Calculated properties

1. Li$_{2}$V$_{7}$Si$_{4}$S$_{16}$ in P1: r2SCAN+rVV10 density 3.14 g/cm³, energy above competing phases 30 meV/atom
2. Mg$_{2}$Zr$_{6}$N$_{9}$ in C2/m: r²SCAN density 5.70 g/cm³, energy above competing phases 28 meV/atom, cohesive energy 6.45 eV/atom, states at Fermi level 0.18 per eV per atom
3. B-phase vanadium dioxide: r2SCAN+U density 4.04 g/cm³, energy above competing phases 8 meV/atom, states at Fermi level 0.25 per eV per atom [observed: density = 4.05 g/cm³ (VO2(B))]
4. paramelaconite (Cu$_{4}$O$_{3}$): r²SCAN density 6.06 g/cm³, energy above competing phases 13 meV/atom, cohesive energy 4.09 eV/atom [observed: density = 6.04 g/cm³ (paramelaconite, tetragonal)]
5. BeGa$_{4}$P$_{4}$Se in Pmn2$_{1}$: r²SCAN density 4.14 g/cm³, energy above competing phases 19 meV/atom, cohesive energy 3.71 eV/atom
6. potassium stannate (K$_{2}$SnO$_{3}$) in Pnma: r2SCAN+rVV10 density 3.96 g/cm³, energy above competing phases 14 meV/atom, cohesive energy 4.14 eV/atom [observed: density = 3.83 g/cm³ (X-ray density, X-ray diffraction)]
7. Rh$_{3}$IrIn$_{4}$ in Im-3m: r2SCAN+rVV10 density 12.17 g/cm³, cohesive energy 4.86 eV/atom, states at Fermi level 0.492 per eV per atom
8. TaRh$_{6}$In$_{5}$ in Cmmm: PBEsol density 11.76 g/cm³, states at Fermi level 0.37 per eV per atom
9. Nb$_{3}$WC$_{4}$ in Pm-3m: r2SCAN+rVV10 density 9.68 g/cm³, energy above competing phases 117 meV/atom, cohesive energy 7.88 eV/atom, states at Fermi level 0.38 per eV per atom
10. Cu$_{2}$GaAlO$_{4}$ in P-3m1: r²SCAN density 5.74 g/cm³, energy above competing phases 11 meV/atom, cohesive energy 5.07 eV/atom
11. Ba8Nb8C7N8 in P-4m2: r²SCAN density 6.01 g/cm³, cohesive energy 5.99 eV/atom, states at Fermi level 0.117 per eV per atom
12. Sc$_{2}$SeS in R-3m: LDA density 4.69 g/cm³, energy above competing phases 50 meV/atom, states at Fermi level 0.48 per eV per atom
13. HfTa$_{3}$C$_{4}$ in Pm-3m: r²SCAN density 14.02 g/cm³, energy above competing phases 11 meV/atom, cohesive energy 8.39 eV/atom, states at Fermi level 0.27 per eV per atom
14. Sr$_{2}$Bi$_{2}$O$_{5}$ in P-3: r2SCAN+rVV10 density 6.07 g/cm³, energy above competing phases 118 meV/atom, cohesive energy 4.64 eV/atom [observed: Sr2Bi2O5 (phase not stated): density = 6.628 g/cm³ (from XRD lattice parameters)]
15. Hf3NbO in Pm-3m: r²SCAN density 12.24 g/cm³, energy above competing phases 80 meV/atom, cohesive energy 6.81 eV/atom, states at Fermi level 0.48 per eV per atom
16. Zn$_{2}$AuScO$_{4}$ in P-3m1: r²SCAN density 7.09 g/cm³, energy above competing phases 13 meV/atom, cohesive energy 4.75 eV/atom
17. CsTaWO5F2 in Cm: r2SCAN+rVV10 density 6.51 g/cm³, energy above competing phases 25 meV/atom, cohesive energy 6.26 eV/atom
18. ScFe$_{2}$ in Fd-3m: r²SCAN density 5.96 g/cm³, energy above competing phases -76 meV/atom, cohesive energy 4.62 eV/atom, states at Fermi level 0.63 per eV per atom
19. LaPd4B in Pnma: r²SCAN density 9.61 g/cm³, cohesive energy 5.10 eV/atom, states at Fermi level 0.341 per eV per atom
20. Mn$_{3}$Co$_{2}$As$_{5}$ in P6$_{3}$/mmc: r²SCAN density 6.87 g/cm³, energy above competing phases 27 meV/atom, cohesive energy 3.68 eV/atom, states at Fermi level 0.42 per eV per atom
21. Mo$_{4}$GaB$_{4}$ in P-4m2: r²SCAN density 8.55 g/cm³, energy above competing phases 24 meV/atom, cohesive energy 6.02 eV/atom, states at Fermi level 0.30 per eV per atom
22. K$_{3}$Si$_{2}$C$_{12}$ in P-3m1: r²SCAN density 2.09 g/cm³, energy above competing phases 76 meV/atom, cohesive energy 6.10 eV/atom, states at Fermi level 0.26 per eV per atom
23. Co$_{2}$ZnSb in P-3m1: r²SCAN density 7.28 g/cm³, energy above competing phases 206 meV/atom, cohesive energy 3.24 eV/atom, states at Fermi level 0.80 per eV per atom
24. AsTe in Fm-3m: r2SCAN+rVV10 density 6.63 g/cm³, energy above competing phases 125 meV/atom, cohesive energy 2.66 eV/atom, states at Fermi level 0.48 per eV per atom